First-principles data

Within r2SCAN molecular dynamics, the recoil ejection of CuCl from the surface of pristine Cu(111) after an uptake of 1.5 Cl atoms nm⁻² (kick along the outward normal to the group CuCl as a whole with ligands that it shared with its neighbours, which has 9 Cu-Cu and 2 Cl-Cu bonds to the surface and whose Cu lies 1.84 Å below the highest atom, 0.66 nm² cell at 0 K, one trajectory after a recoil of 4.85 eV) is found to have a magnetic moment within the CuCl's atomic spheres (at 199.4 fs) of 0.00 μB.